DFT results

compound	system	functional	W 6s component of the MO hosting the attached electron after geometry relaxation of the anion [%]
gaseous WO(OMe)2	name: dimethoxooxotungsten	ωB97M-V//ωB97X-D3(BJ)	5